First-principles data

ordered Hf₁.₅Ti₀.₅Pd in P4mm, (110) slab, 4.6 Å thin film; r2SCAN meta-GGA; surface formation energy 1.93 J m⁻²